Calculated properties

formula, system, theory, remark, result
O vacancy with 2 added H near the a-SiO₂/a-InGaZnO₄ interface (model 2), 0.5 angstroms inside the SiO₂ (amorphous) from interface 2, hybrid DFT (HSE06), one site in one model; the passivant doesn't stay bonded at the defect; includes a wider rearrangement of the stack; this method missed its lab check, defect level (+4/+2) above EV of a-InGaZnO₄ 1.66 eV
N on O's site near the interface of amorphous Al2O3 on amorphous InGaZnO4, 0.2 Å into the amorphous InGaZnO4 from interface 1, hybrid DFT (HSE06), one site in one model; one charge is only metastable; the glass itself may hold the carrier; includes a wider rearrangement of the stack; this method missed its lab check, defect level (+2/+1) above EV of a-InGaZnO₄ 2.65 eV